Relaxed structures from a DFT study of an adatom of Ni on free-standing monolayer WS2 (2H) under 2% biaxial tension

They can include metastable forms and reference structures, such as a clean host or a free molecule. Learned potentials proposed many of the starting structures, and made any amorphous part.

A slab (NiS72W36, charge -1, net moment 1 μB), relaxed in r2SCAN+rVV10:
109
Lattice="19.4003 0 0 -9.7001 16.8011 0 0 0 19" pbc="T T F"
S 0.003 1.868 7.502
S 3.232 1.868 7.497
S 6.467 1.866 7.494
S 9.702 1.868 7.497
S 12.931 1.868 7.502
S 16.167 1.869 7.508
S -1.616 4.667 7.497
S 1.618 4.664 7.497
S 4.851 4.667 7.495
S 8.083 4.667 7.494
S 11.316 4.664 7.497
S 14.55 4.667 7.497
S -3.233 7.464 7.494
S 0.002 7.467 7.493
S 3.234 7.466 7.494
S 6.467 7.466 7.494
S 9.7 7.466 7.494
S 12.933 7.467 7.493
S -4.849 10.267 7.491
S -1.617 10.267 7.491
S 1.617 10.265 7.493
S 4.853 10.267 7.497
S 8.082 10.267 7.497
S 11.317 10.266 7.493
S -6.468 13.068 7.493
S -3.233 13.066 7.491
S 0.002 13.068 7.494
S 3.234 13.066 7.498
S 6.467 13.064 7.502
S 9.7 13.066 7.497
S -8.083 15.867 7.497
S -4.849 15.868 7.493
S -1.617 15.868 7.493
S 1.617 15.867 7.497
S 4.848 15.866 7.509
S 8.086 15.866 7.508
W 0.011 0.008 9.043
W 3.237 -0.001 9.034
W 6.467 -0.001 9.032
W 9.697 -0.001 9.034
W 12.924 0.008 9.043
W 16.167 -0.001 9.016
W -1.604 2.804 9.043
W 1.619 2.801 9.04
W 4.851 2.8 9.034
W 8.083 2.8 9.034
W 11.315 2.801 9.04
W 14.538 2.805 9.043
W -3.233 5.601 9.036
W 0.002 5.603 9.034
W 3.235 5.6 9.034
W 6.467 5.6 9.033
W 9.7 5.6 9.034
W 12.932 5.603 9.034
W -4.85 8.401 9.031
W -1.616 8.401 9.031
W 1.617 8.4 9.032
W 4.85 8.399 9.034
W 8.084 8.399 9.034
W 11.317 8.4 9.032
W -6.466 11.2 9.031
W -3.233 11.2 9.03
W 0 11.2 9.031
W 3.232 11.197 9.034
W 6.467 11.197 9.04
W 9.702 11.197 9.034
W -8.082 14 9.036
W -4.849 14 9.031
W -1.617 14 9.031
W 1.616 14 9.036
W 4.852 13.987 9.043
W 8.082 13.987 9.043
S 0.006 1.87 10.584
S 3.238 1.866 10.575
S 6.467 1.865 10.572
S 9.697 1.866 10.575
S 12.928 1.87 10.584
S 16.167 1.918 10.622
S -1.612 4.676 10.576
S 1.619 4.67 10.575
S 4.852 4.667 10.573
S 8.083 4.667 10.573
S 11.315 4.67 10.575
S 14.546 4.676 10.576
S -3.233 7.469 10.571
S 0.001 7.47 10.571
S 3.233 7.467 10.572
S 6.467 7.465 10.573
S 9.702 7.467 10.572
S 12.933 7.47 10.571
S -4.848 10.267 10.57
S -1.618 10.267 10.57
S 1.614 10.264 10.572
S 4.849 10.263 10.575
S 8.086 10.263 10.575
S 11.32 10.264 10.571
S -6.464 13.066 10.571
S -3.233 13.065 10.57
S -0.002 13.066 10.571
S 3.228 13.059 10.576
S 6.467 13.06 10.584
S 9.707 13.059 10.576
S 4.806 15.841 10.622
S 8.128 15.842 10.622
S -8.073 15.866 10.576
S -4.846 15.866 10.571
S -1.62 15.866 10.572
S 1.607 15.866 10.576
Ni 16.168 0 11.509

A slab (NiS72W36, charge -2, net moment 2 μB), relaxed in r2SCAN+rVV10:
109
Lattice="19.4003 0 0 -9.7001 16.8011 0 0 0 19" pbc="T T F"
S 3.232 1.862 7.712
S 6.468 1.862 7.686
S 9.702 1.862 7.686
S 12.938 1.862 7.712
S -1.615 4.65 7.74
S 1.613 4.667 7.712
S 4.849 4.665 7.685
S 8.085 4.665 7.677
S 11.32 4.665 7.685
S 14.557 4.666 7.712
S -3.229 7.459 7.703
S -0.002 7.459 7.702
S 3.231 7.469 7.686
S 6.467 7.467 7.677
S 9.702 7.467 7.677
S 12.938 7.469 7.686
S -4.847 10.268 7.69
S -1.616 10.265 7.693
S 1.616 10.268 7.69
S 4.848 10.269 7.686
S 8.085 10.269 7.685
S 11.321 10.269 7.686
S -6.47 13.074 7.702
S -3.234 13.068 7.693
S 0.003 13.068 7.693
S 3.239 13.074 7.703
S 6.465 13.072 7.712
S 9.704 13.072 7.712
S -8.097 15.876 7.74
S -4.857 15.868 7.702
S -1.615 15.865 7.69
S 1.626 15.868 7.703
S 4.866 15.876 7.741
S -0.012 1.859 7.809
S 16.182 1.859 7.809
S 8.085 15.883 7.809
W 6.471 -0.002 9.228
W 9.698 -0.002 9.228
W 4.863 2.802 9.228
W 8.085 2.801 9.218
W 11.307 2.802 9.229
W 3.243 5.608 9.228
W 6.471 5.601 9.214
W 9.699 5.601 9.215
W 12.927 5.608 9.229
W -4.849 8.403 9.228
W -1.615 8.404 9.235
W 1.618 8.403 9.228
W 4.852 8.4 9.218
W 8.085 8.397 9.215
W 11.317 8.4 9.218
W -6.463 11.198 9.228
W -3.231 11.201 9.228
W 0 11.201 9.228
W 3.232 11.198 9.228
W 6.465 11.189 9.229
W 9.705 11.189 9.229
W -4.845 13.999 9.235
W -1.615 14 9.228
W 1.614 13.998 9.235
W -1.615 2.829 9.335
W 1.65 2.818 9.263
W 14.52 2.818 9.263
W -3.234 5.608 9.256
W 0.003 5.608 9.256
W -8.076 13.995 9.256
W 4.845 13.995 9.256
W 8.085 13.964 9.263
W -9.674 16.786 9.334
W -6.458 16.798 9.256
W 3.227 16.798 9.256
W 6.443 16.786 9.335
S 3.275 1.872 10.784
S 6.479 1.869 10.761
S 9.691 1.869 10.761
S 12.894 1.872 10.784
S -1.615 4.71 10.822
S 1.643 4.699 10.784
S 4.864 4.674 10.759
S 8.085 4.669 10.751
S 11.306 4.674 10.759
S 14.526 4.699 10.785
S -3.237 7.484 10.776
S 0.006 7.484 10.776
S 3.242 7.475 10.761
S 6.47 7.465 10.751
S 9.699 7.465 10.752
S 12.927 7.475 10.761
S -4.848 10.268 10.764
S -1.616 10.272 10.767
S 1.617 10.268 10.764
S 4.848 10.256 10.761
S 8.085 10.252 10.759
S 11.321 10.257 10.761
S 6.453 13.029 10.784
S 9.716 13.029 10.784
S -6.453 13.055 10.776
S -3.228 13.065 10.767
S -0.003 13.065 10.767
S 3.222 13.054 10.776
S -8.044 15.846 10.822
S 4.813 15.845 10.822
S -4.832 15.863 10.776
S -1.615 15.866 10.764
S 1.601 15.863 10.776
S 0.133 1.942 10.915
S 16.037 1.942 10.916
S 8.085 15.716 10.915
Ni 17.785 0.933 11.323

A slab (NiS72W36, charge -2), relaxed in r2SCAN+rVV10:
109
Lattice="19.4003 0 0 -9.7001 16.8011 0 0 0 19" pbc="T T F"
S 3.231 1.862 7.716
S 6.467 1.862 7.688
S 9.702 1.862 7.688
S 12.938 1.862 7.715
S -1.615 4.649 7.744
S 1.612 4.666 7.716
S 4.849 4.665 7.687
S 8.084 4.665 7.679
S 11.32 4.665 7.687
S 14.557 4.666 7.716
S -3.229 7.459 7.705
S -0.002 7.459 7.705
S 3.23 7.468 7.688
S 6.467 7.468 7.679
S 9.702 7.468 7.679
S 12.938 7.468 7.688
S -4.847 10.268 7.692
S -1.616 10.265 7.695
S 1.616 10.268 7.692
S 4.848 10.27 7.688
S 8.085 10.27 7.687
S 11.321 10.27 7.688
S -6.471 13.074 7.705
S -3.234 13.068 7.695
S 0.003 13.068 7.695
S 3.239 13.074 7.705
S 6.466 13.073 7.715
S 9.703 13.073 7.716
S -8.097 15.876 7.744
S -4.858 15.868 7.705
S -1.616 15.865 7.692
S 1.626 15.868 7.705
S 4.866 15.876 7.744
S -0.013 1.858 7.814
S 16.182 1.859 7.814
S 8.085 15.884 7.814
W 6.471 -0.002 9.231
W 9.698 -0.002 9.23
W 4.863 2.803 9.231
W 8.085 2.801 9.22
W 11.306 2.803 9.231
W 3.243 5.609 9.231
W 6.47 5.601 9.216
W 9.699 5.601 9.216
W 12.926 5.609 9.231
W -4.85 8.403 9.231
W -1.616 8.404 9.238
W 1.618 8.403 9.231
W 4.852 8.4 9.22
W 8.085 8.398 9.216
W 11.317 8.4 9.22
W -6.463 11.198 9.231
W -3.232 11.201 9.23
W 0 11.201 9.23
W 3.232 11.199 9.23
W 6.465 11.189 9.231
W 9.704 11.189 9.231
W -4.846 13.999 9.238
W -1.616 14 9.23
W 1.614 13.999 9.238
W -1.615 2.83 9.339
W 1.649 2.818 9.267
W 14.52 2.818 9.267
W -3.234 5.608 9.26
W 0.003 5.608 9.26
W -8.076 13.995 9.26
W 4.845 13.995 9.259
W 8.085 13.965 9.267
W -9.673 16.786 9.339
W -6.458 16.798 9.26
W 3.227 16.798 9.259
W 6.442 16.786 9.339
S 3.276 1.872 10.788
S 6.479 1.869 10.763
S 9.69 1.869 10.763
S 12.893 1.872 10.787
S -1.616 4.711 10.826
S 1.644 4.699 10.788
S 4.864 4.674 10.762
S 8.085 4.67 10.753
S 11.305 4.674 10.762
S 14.526 4.699 10.787
S -3.237 7.484 10.778
S 0.006 7.484 10.778
S 3.242 7.475 10.763
S 6.47 7.465 10.753
S 9.699 7.465 10.753
S 12.927 7.475 10.763
S -4.848 10.268 10.767
S -1.616 10.272 10.769
S 1.617 10.268 10.767
S 4.848 10.257 10.763
S 8.084 10.252 10.762
S 11.321 10.256 10.763
S 6.453 13.029 10.787
S 9.716 13.029 10.787
S -6.453 13.054 10.779
S -3.228 13.064 10.769
S -0.003 13.065 10.769
S 3.222 13.054 10.778
S -8.044 15.845 10.826
S 4.813 15.845 10.826
S -4.831 15.863 10.779
S -1.616 15.866 10.767
S 1.6 15.863 10.778
S 0.133 1.943 10.92
S 16.036 1.943 10.92
S 8.084 15.715 10.92
Ni 17.784 0.933 11.321

A slab (NiS72W36, charge +2), relaxed in HSE06:
109
Lattice="19.3326 0 0 -9.6663 16.7425 0 0 0 19" pbc="T T F"
S 9.666 1.863 7.446
S 8.056 4.651 7.447
S 11.276 4.651 7.447
S -3.224 7.445 7.446
S 0 7.445 7.446
S 3.224 7.445 7.446
S 6.446 7.44 7.446
S 9.666 7.44 7.447
S 12.886 7.44 7.446
S -4.831 10.228 7.446
S -1.611 10.232 7.442
S 1.61 10.232 7.442
S 4.831 10.228 7.446
S -3.219 13.02 7.446
S 0 13.021 7.442
S 3.219 13.02 7.446
S -1.607 15.812 7.446
S 1.607 15.812 7.446
S 0 1.865 7.498
S 3.224 1.862 7.473
S 6.446 1.863 7.454
S 12.887 1.863 7.454
S 16.108 1.862 7.473
S -1.614 4.659 7.463
S 1.614 4.659 7.463
S 4.836 4.651 7.454
S 14.496 4.651 7.454
S 8.057 10.229 7.454
S 11.276 10.229 7.454
S -6.439 13.015 7.463
S 6.439 13.015 7.463
S 9.666 13.019 7.473
S -8.051 15.81 7.498
S -4.825 15.811 7.463
S 4.824 15.811 7.463
S 8.051 15.81 7.498
W 0 0 9.027
W 3.245 0 9.01
W 6.457 0 8.988
W 9.666 0.001 8.983
W 12.875 0 8.988
W 16.088 0 9.01
W -1.623 2.81 9.01
W 1.622 2.81 9.01
W 4.838 2.793 8.997
W 8.058 2.793 8.985
W 11.274 2.793 8.985
W 14.494 2.793 8.997
W -3.229 5.592 8.988
W 0 5.594 8.993
W 3.229 5.592 8.988
W 6.447 5.583 8.985
W 9.666 5.581 8.984
W 12.885 5.583 8.985
W -4.834 8.371 8.983
W -1.612 8.376 8.982
W 1.611 8.376 8.981
W 4.834 8.371 8.982
W 8.055 8.367 8.985
W 11.277 8.367 8.985
W -6.438 11.15 8.988
W -3.219 11.159 8.982
W 0 11.162 8.979
W 3.218 11.159 8.981
W 6.438 11.15 8.988
W 9.666 11.156 8.997
W -8.044 13.932 9.01
W -4.822 13.945 8.993
W 4.821 13.946 8.993
W 8.044 13.932 9.01
W -1.607 13.95 8.982
W 1.607 13.95 8.982
S 0 1.926 10.55
S 3.238 1.87 10.537
S 6.456 1.862 10.525
S 9.666 1.861 10.522
S 12.876 1.862 10.526
S 16.094 1.87 10.537
S -1.621 4.683 10.529
S 1.621 4.683 10.529
S 4.84 4.661 10.525
S 8.058 4.652 10.522
S 11.274 4.652 10.522
S 14.492 4.661 10.526
S 6.444 7.441 10.522
S 9.666 7.438 10.522
S 12.888 7.441 10.522
S -3.224 7.452 10.522
S 0 7.457 10.523
S 3.224 7.452 10.521
S -4.825 10.224 10.522
S -1.608 10.233 10.518
S 1.608 10.233 10.518
S 4.825 10.225 10.521
S 8.05 10.22 10.525
S 11.282 10.22 10.525
S -6.421 12.997 10.529
S -3.209 13.014 10.523
S 0 13.019 10.518
S 3.208 13.014 10.523
S 6.421 12.997 10.529
S 9.666 13.004 10.537
S -7.999 15.78 10.55
S -4.8 15.805 10.529
S -1.601 15.809 10.522
S 1.601 15.809 10.522
S 4.8 15.805 10.529
S 7.999 15.78 10.55
Ni 0 0 11.558

A slab (NiS72W36, charge +2, net moment 2 μB), relaxed in HSE06:
109
Lattice="19.3326 0 0 -9.6663 16.7425 0 0 0 19" pbc="T T F"
S 6.44 1.861 7.343
S 9.665 1.862 7.336
S 12.889 1.861 7.34
S -1.614 4.648 7.344
S 4.832 4.646 7.343
S 8.053 4.649 7.335
S 11.275 4.65 7.332
S 14.496 4.648 7.337
S -3.224 7.44 7.331
S 0.001 7.436 7.336
S 3.224 7.438 7.337
S 6.445 7.438 7.335
S 9.664 7.439 7.332
S 12.885 7.439 7.331
S -4.835 10.231 7.332
S -1.611 10.232 7.332
S 1.615 10.232 7.334
S 4.837 10.232 7.337
S 8.056 10.23 7.34
S 11.274 10.23 7.337
S -6.448 13.021 7.344
S -3.226 13.026 7.337
S 0.002 13.025 7.335
S 3.231 13.027 7.342
S -1.612 15.815 7.337
S 1.614 15.815 7.338
S 0 1.856 7.38
S 3.221 1.859 7.359
S 16.106 1.86 7.351
S 1.614 4.643 7.35
S 6.454 13.025 7.353
S 9.664 13.018 7.351
S -8.058 15.814 7.381
S -4.838 15.818 7.35
S 4.842 15.819 7.353
S 8.063 15.816 7.385
W 0.004 0.002 8.907
W 3.234 0.007 8.903
W 6.449 0.002 8.879
W 9.667 0.002 8.872
W 12.885 0.004 8.879
W 16.101 0.018 8.902
W 1.624 2.797 8.903
W 4.837 2.792 8.888
W 8.056 2.792 8.874
W 11.275 2.793 8.872
W 14.492 2.795 8.882
W 17.7 2.801 8.893
W -0.001 5.581 8.879
W 3.226 5.583 8.878
W 6.446 5.58 8.873
W 9.665 5.58 8.869
W 12.884 5.581 8.869
W 16.104 5.585 8.872
W -1.612 8.371 8.867
W 1.612 8.371 8.87
W 4.835 8.37 8.871
W 8.056 8.367 8.871
W 11.275 8.367 8.869
W 14.497 8.37 8.866
W -3.223 11.161 8.867
W 0.001 11.162 8.867
W 3.225 11.162 8.872
W 6.445 11.156 8.878
W 9.666 11.152 8.882
W 12.889 11.154 8.873
W 8.066 13.933 8.901
W 11.276 13.928 8.893
W -4.833 13.951 8.88
W -1.61 13.953 8.87
W 1.613 13.954 8.872
W 4.838 13.954 8.886
S 3.236 1.868 10.436
S 6.454 1.861 10.416
S 9.666 1.862 10.408
S 12.878 1.865 10.414
S 16.091 1.878 10.432
S -1.623 4.671 10.417
S 1.617 4.67 10.421
S 4.839 4.658 10.416
S 8.057 4.652 10.408
S 11.274 4.653 10.406
S 14.491 4.66 10.41
S -3.226 7.446 10.404
S -0.001 7.447 10.406
S 3.224 7.446 10.408
S 6.445 7.439 10.408
S 9.666 7.437 10.406
S 12.886 7.44 10.403
S -4.831 10.225 10.404
S -1.611 10.231 10.401
S 1.611 10.232 10.404
S 4.832 10.227 10.409
S 8.054 10.219 10.414
S 11.281 10.219 10.41
S -6.433 13.001 10.417
S -3.218 13.018 10.407
S 0.001 13.021 10.404
S 3.22 13.02 10.411
S 6.438 13.005 10.423
S 9.672 12.996 10.432
S -4.813 15.808 10.422
S -1.605 15.811 10.409
S 1.607 15.813 10.41
S 4.817 15.815 10.423
S -0.015 1.926 10.451
S -8.006 15.767 10.451
S 8.014 15.787 10.457
Ni 0.027 0.016 11.669

A slab (NiS72W36, charge +1, net moment 1 μB), relaxed in HSE06:
109
Lattice="19.3326 0 0 -9.6663 16.7425 0 0 0 19" pbc="T T F"
S 6.447 1.861 7.35
S 9.669 1.861 7.345
S 4.837 4.65 7.347
S 8.059 4.65 7.343
S 11.28 4.649 7.345
S -3.223 7.44 7.346
S -0.001 7.438 7.346
S 3.223 7.442 7.341
S 6.447 7.44 7.341
S 9.669 7.439 7.343
S 12.889 7.439 7.345
S -4.835 10.232 7.347
S -1.614 10.232 7.344
S 1.61 10.232 7.341
S 4.833 10.23 7.341
S 8.058 10.228 7.347
S 11.278 10.229 7.35
S -0.002 13.024 7.344
S 3.224 13.024 7.346
S -1.612 15.814 7.346
S 1.612 15.814 7.346
S 0.001 1.859 7.385
S 3.229 1.862 7.358
S 12.891 1.862 7.352
S 16.11 1.86 7.366
S -1.614 4.646 7.359
S 14.5 4.647 7.352
S 1.615 4.65 7.353
S -6.452 13.024 7.361
S -3.229 13.026 7.351
S 6.446 13.019 7.353
S 9.669 13.015 7.358
S -8.06 15.815 7.389
S -4.838 15.818 7.361
S 4.836 15.817 7.359
S 8.056 15.812 7.385
W 3.234 0.018 8.909
W 6.45 0.003 8.889
W 9.667 0.001 8.883
W 12.884 0.001 8.889
W 16.098 0.007 8.911
W 19.329 0.002 8.907
W 1.633 2.801 8.901
W 4.842 2.795 8.893
W 8.059 2.792 8.884
W 11.277 2.791 8.886
W 14.496 2.793 8.898
W 17.709 2.798 8.911
W -3.225 5.585 8.889
W 0.001 5.582 8.89
W 3.228 5.587 8.884
W 6.449 5.582 8.881
W 9.668 5.58 8.882
W 12.887 5.581 8.886
W -4.834 8.371 8.883
W -1.612 8.372 8.882
W 1.612 8.372 8.88
W 4.835 8.37 8.879
W 8.057 8.367 8.881
W 11.278 8.367 8.884
W -3.223 11.162 8.884
W -0.001 11.162 8.88
W 3.222 11.16 8.88
W 6.442 11.154 8.884
W 9.666 11.152 8.893
W 12.889 11.156 8.889
W 8.057 13.927 8.901
W 11.267 13.933 8.909
W -4.836 13.954 8.896
W -1.612 13.953 8.884
W 1.61 13.952 8.882
W 4.832 13.95 8.89
S 3.242 1.877 10.441
S 6.456 1.864 10.426
S 9.667 1.861 10.422
S 12.88 1.861 10.429
S 16.097 1.868 10.445
S -1.617 4.67 10.433
S 1.623 4.671 10.429
S 4.842 4.66 10.424
S 8.059 4.652 10.42
S 11.276 4.652 10.422
S 14.495 4.658 10.429
S -3.223 7.447 10.423
S 0.001 7.447 10.421
S 3.225 7.447 10.419
S 6.445 7.441 10.418
S 9.666 7.437 10.42
S 12.888 7.44 10.422
S -4.83 10.227 10.423
S -1.61 10.233 10.419
S 1.61 10.232 10.417
S 4.829 10.226 10.419
S 8.051 10.219 10.424
S 11.28 10.22 10.426
S -6.438 13.006 10.434
S -3.219 13.02 10.424
S 0 13.021 10.419
S 3.217 13.018 10.421
S 6.433 13.002 10.428
S 9.661 12.997 10.441
S -4.816 15.815 10.434
S -1.606 15.812 10.423
S 1.605 15.81 10.423
S 4.813 15.808 10.433
S 0.015 1.925 10.457
S -8.014 15.788 10.463
S 8.007 15.768 10.457
Ni 19.305 0.016 11.659

A slab (NiS72W36, net moment 2 μB), relaxed in HSE06:
109
Lattice="19.3326 0 0 -9.6663 16.7425 0 0 0 19" pbc="T T F"
S 0.001 1.866 7.398
S 3.233 1.864 7.368
S 6.449 1.861 7.364
S 9.669 1.861 7.36
S 12.89 1.861 7.368
S 16.108 1.862 7.377
S -1.615 4.648 7.372
S 8.058 4.65 7.356
S 11.28 4.649 7.359
S 14.499 4.65 7.368
S 1.616 4.653 7.366
S 4.837 4.653 7.361
S -3.223 7.442 7.36
S -0.002 7.44 7.361
S 3.222 7.444 7.355
S 6.446 7.44 7.355
S 9.668 7.439 7.356
S 12.888 7.439 7.36
S -4.833 10.232 7.36
S -1.614 10.233 7.358
S 1.609 10.233 7.355
S 4.83 10.23 7.354
S 8.055 10.227 7.361
S 11.279 10.227 7.364
S -6.451 13.021 7.374
S -3.227 13.025 7.366
S -0.002 13.024 7.358
S 3.222 13.024 7.361
S 6.444 13.016 7.365
S 9.668 13.011 7.367
S -8.055 15.812 7.402
S -4.836 15.818 7.374
S -1.611 15.812 7.36
S 1.611 15.813 7.36
S 4.834 15.817 7.372
S 8.051 15.808 7.398
W 3.239 0.025 8.917
W 6.452 0 8.9
W 9.666 0.001 8.896
W 12.881 -0.002 8.901
W 16.093 0.013 8.919
W 19.328 0.002 8.91
W 1.643 2.804 8.909
W 4.842 2.795 8.903
W 8.061 2.793 8.895
W 11.276 2.792 8.897
W 14.496 2.792 8.91
W 17.702 2.8 8.919
W -3.224 5.588 8.901
W 0.001 5.584 8.901
W 3.227 5.59 8.895
W 6.45 5.583 8.892
W 9.668 5.58 8.893
W 12.886 5.581 8.897
W -4.834 8.371 8.895
W -1.612 8.374 8.894
W 1.612 8.374 8.891
W 4.834 8.371 8.89
W 8.056 8.365 8.892
W 11.277 8.365 8.895
W -6.441 11.155 8.9
W -3.223 11.161 8.896
W -0.001 11.163 8.892
W 3.22 11.16 8.891
W 6.438 11.153 8.894
W 9.666 11.152 8.903
W 4.831 13.95 8.901
W 8.059 13.918 8.909
W 11.263 13.925 8.917
W -4.836 13.954 8.906
W -1.61 13.953 8.896
W 1.608 13.952 8.894
S 3.245 1.879 10.45
S 6.457 1.863 10.434
S 9.667 1.861 10.431
S 12.878 1.86 10.437
S -1.617 4.669 10.44
S 1.624 4.671 10.435
S 4.841 4.663 10.43
S 8.058 4.653 10.429
S 11.276 4.652 10.432
S 14.495 4.66 10.437
S -3.222 7.448 10.432
S 0.001 7.449 10.429
S 3.224 7.448 10.428
S 6.445 7.441 10.427
S 9.666 7.438 10.429
S 12.887 7.44 10.431
S -4.83 10.228 10.433
S -1.61 10.233 10.429
S 1.61 10.232 10.427
S 4.827 10.226 10.428
S 8.049 10.218 10.43
S 11.281 10.219 10.433
S -6.439 13.006 10.44
S -3.219 13.02 10.432
S -0.001 13.021 10.43
S 3.216 13.017 10.429
S 6.433 13.001 10.435
S 9.66 12.993 10.45
S -4.817 15.816 10.44
S -1.606 15.811 10.433
S 1.605 15.809 10.433
S 4.814 15.808 10.44
S 0.016 1.926 10.458
S 16.096 1.869 10.454
S -8.013 15.787 10.464
S 8.006 15.765 10.458
Ni 19.305 0.015 11.646

A slab (NiS72W36, charge +1, net moment 1 μB), relaxed in rev-vdW-DF2:
109
Lattice="19.4202 0 0 -9.7101 16.8184 0 0 0 19" pbc="T T F"
S 6.475 1.87 7.447
S 9.711 1.87 7.443
S 12.947 1.871 7.448
S 4.857 4.671 7.447
S 8.093 4.671 7.443
S 11.328 4.672 7.443
S 14.563 4.672 7.447
S -3.238 7.477 7.441
S 0 7.476 7.441
S 3.238 7.476 7.441
S 6.474 7.473 7.441
S 9.71 7.473 7.442
S 12.945 7.474 7.442
S -4.854 10.276 7.442
S -1.618 10.279 7.439
S 1.618 10.279 7.439
S 4.854 10.276 7.441
S 8.093 10.275 7.446
S 11.326 10.276 7.447
S -3.235 13.081 7.443
S 0.001 13.082 7.44
S 3.236 13.081 7.443
S -1.615 15.884 7.443
S 1.617 15.885 7.443
S 0.001 1.876 7.472
S 3.241 1.87 7.457
S 16.181 1.871 7.458
S -1.621 4.677 7.451
S 1.621 4.676 7.45
S -6.47 13.076 7.451
S 6.471 13.076 7.451
S 9.71 13.077 7.457
S -8.085 15.88 7.472
S -4.849 15.883 7.452
S 4.851 15.884 7.452
S 8.086 15.88 7.472
W 0.001 0 8.996
W 3.254 0.004 9.013
W 6.482 0.001 9
W 9.711 0.001 8.996
W 12.94 0.001 9
W 16.168 0.005 9.013
W 1.631 2.815 9.012
W 4.86 2.805 9.005
W 8.095 2.804 8.998
W 11.327 2.805 8.998
W 14.562 2.806 9.006
W 17.792 2.816 9.012
W -3.241 5.613 8.998
W 0 5.613 9.001
W 3.241 5.612 8.998
W 6.476 5.607 8.997
W 9.71 5.606 8.996
W 12.944 5.607 8.997
W -4.856 8.409 8.995
W -1.619 8.412 8.994
W 1.619 8.412 8.994
W 4.856 8.408 8.994
W 8.091 8.406 8.997
W 11.328 8.406 8.997
W -6.471 11.205 8.999
W -3.235 11.211 8.995
W 0 11.213 8.993
W 3.235 11.211 8.994
W 6.47 11.205 8.998
W 9.71 11.206 9.005
W -4.849 14.012 9.002
W -1.615 14.015 8.995
W 1.617 14.015 8.995
W 4.85 14.012 9.002
W 8.088 13.998 9.012
W 11.334 13.999 9.012
S -3.238 7.482 10.55
S 0 7.483 10.55
S 3.238 7.481 10.549
S 6.473 7.474 10.55
S -4.85 10.274 10.55
S -1.617 10.279 10.548
S 1.617 10.279 10.548
S 4.85 10.273 10.55
S 0.001 13.079 10.548
S 0.001 1.924 10.584
S 3.248 1.875 10.561
S 6.482 1.87 10.554
S 9.711 1.869 10.551
S 12.94 1.87 10.554
S 16.175 1.875 10.562
S -1.625 4.692 10.555
S 1.625 4.692 10.555
S 4.86 4.678 10.553
S 8.094 4.673 10.551
S 11.327 4.673 10.551
S 14.561 4.679 10.553
S 9.71 7.472 10.551
S 12.946 7.475 10.55
S 8.088 10.269 10.553
S 11.331 10.27 10.553
S -6.459 13.064 10.556
S -3.229 13.077 10.551
S 3.23 13.077 10.551
S 6.46 13.064 10.555
S 9.71 13.068 10.561
S -8.044 15.856 10.585
S -4.834 15.88 10.556
S -1.611 15.882 10.551
S 1.613 15.882 10.551
S 4.836 15.88 10.556
S 8.047 15.856 10.583
Ni 0.002 -0.001 11.561

A slab (NiS72W36), relaxed in rev-vdW-DF2:
109
Lattice="19.4202 0 0 -9.7101 16.8184 0 0 0 19" pbc="T T F"
S 0 1.869 7.485
S 3.238 1.87 7.474
S 6.472 1.87 7.467
S 9.71 1.869 7.464
S 12.948 1.87 7.467
S 16.182 1.869 7.474
S -1.619 4.671 7.469
S 1.619 4.671 7.469
S 4.855 4.67 7.467
S 8.092 4.672 7.464
S 11.329 4.672 7.465
S 14.565 4.67 7.468
S -3.237 7.475 7.463
S 0 7.473 7.465
S 3.237 7.475 7.463
S 6.474 7.474 7.464
S 9.71 7.475 7.465
S 12.946 7.474 7.464
S -4.855 10.277 7.463
S -1.618 10.278 7.462
S 1.618 10.278 7.462
S 4.855 10.277 7.463
S 8.093 10.278 7.467
S 11.327 10.278 7.467
S -6.474 13.08 7.468
S -3.238 13.082 7.464
S 0 13.081 7.462
S 3.238 13.082 7.465
S 6.474 13.08 7.469
S 9.71 13.079 7.474
S -8.092 15.884 7.484
S -4.855 15.885 7.468
S -1.618 15.884 7.462
S 1.618 15.884 7.463
S 4.855 15.885 7.469
S 8.091 15.884 7.485
W 0 -0.001 9.012
W 3.247 0.006 9.029
W 6.477 0 9.019
W 9.71 0 9.017
W 12.943 -0.001 9.019
W 16.172 0.006 9.03
W 1.629 2.809 9.03
W 4.858 2.805 9.025
W 8.093 2.804 9.018
W 11.327 2.803 9.019
W 14.562 2.804 9.026
W 17.791 2.808 9.031
W -3.238 5.609 9.02
W 0 5.607 9.022
W 3.238 5.609 9.02
W 6.474 5.607 9.019
W 9.71 5.606 9.018
W 12.946 5.607 9.019
W -4.855 8.409 9.017
W -1.618 8.41 9.017
W 1.619 8.41 9.017
W 4.855 8.409 9.017
W 8.092 8.408 9.019
W 11.329 8.408 9.019
W -6.471 11.209 9.019
W -3.236 11.211 9.016
W 0 11.212 9.015
W 3.236 11.211 9.017
W 6.471 11.209 9.02
W 9.71 11.209 9.025
W -4.854 14.014 9.021
W -1.617 14.015 9.016
W 1.617 14.015 9.016
W 4.854 14.014 9.022
W 8.092 14.002 9.03
W 11.328 14.002 9.029
S 0 1.927 10.626
S 3.243 1.872 10.583
S 6.478 1.868 10.574
S 9.71 1.868 10.571
S 12.942 1.868 10.575
S 16.177 1.872 10.584
S -1.623 4.682 10.577
S 1.623 4.682 10.577
S 4.858 4.676 10.575
S 8.093 4.672 10.572
S 11.328 4.672 10.572
S 14.563 4.676 10.575
S -3.237 7.478 10.572
S 0 7.478 10.572
S 3.237 7.478 10.572
S 6.473 7.475 10.572
S 9.71 7.474 10.572
S 12.948 7.475 10.572
S -4.852 10.276 10.571
S -1.617 10.279 10.57
S 1.617 10.278 10.57
S 4.852 10.276 10.572
S 8.089 10.273 10.575
S 11.331 10.274 10.574
S -6.466 13.071 10.576
S -3.233 13.079 10.571
S 0 13.08 10.57
S 3.233 13.079 10.572
S 6.466 13.071 10.577
S 9.71 13.073 10.583
S -8.039 15.854 10.625
S -4.843 15.883 10.576
S -1.615 15.882 10.571
S 1.615 15.882 10.571
S 4.843 15.883 10.577
S 8.04 15.853 10.625
Ni -9.708 16.815 11.538
